Computed values

| formula | case | method | remark | change in electron barrier height at the top interface relative to the stoichiometric interface [eV] |
|---|---|---|---|---|
| shorted parallel-plate capacitor made of (0001)-oriented WZ AlN and (111)-oriented, titanium-terminated TiN electrodes | 8 cation planes thick, rock-salt TiN strained to fit the film, abrupt single-domain model, with 1/3 N removed for each outermost cation at its top interface, polarized away from the top interface | LDA on r²SCAN+rVV10 geometries | not checked against measurements; sensitive to spin in the reference capacitor | -1.00 |
| short-circuited TiN(111)/Hf₀.₅Zr₀.₅O₂(001)/TiN(111) capacitor with a polar Pca2_1 film and Ti-terminated electrodes | 8 cation planes thick, ordered alloy, rock-salt TiN strained to fit the film, abrupt single-domain model, polarization counted from cubic fluorite, with 1/2 F added for each outermost cation at its top interface, polarized toward the top interface | RPBE on r²SCAN+rVV10 geometries | not checked against measurements; sensitive to spin; the reference film became distorted at an interface | 0.38 |
| short-circuited IrO₂(100)/Hf₀.₅Zr₀.₅O₂(001)/IrO₂(100) capacitor with a polar Pca2_1 film and O-terminated electrodes | 8 cation planes thick, ordered alloy, rutile IrO2 strained to fit the film, abrupt single-domain model, polarization counted from cubic fluorite, with 1 O removed for each outermost cation at its top interface, polarized toward the top interface | TASK on r²SCAN+rVV10 geometries | not checked against measurements; some inner layers became tetragonal or distorted; an electrode reconstructed; the reference film became distorted at an interface | -0.20 |
| polar orthorhombic Hf₀.₅Zr₀.₅O₂(111) thin film (space group Pca2_1) with platinum (111) top and bottom electrodes shorted together | 6 cation planes thick, ordered alloy, fcc Pt strained to fit the film, abrupt single-domain model, polarization counted from cubic fluorite, with Nb in place of all the outermost cations and 1/2 O added for each outermost cation at its top interface, polarized away from the top interface | r²SCAN+rVV10 | not checked against measurements; an electrode reconstructed; an electrode reconstructed in the reference capacitor | -0.48 |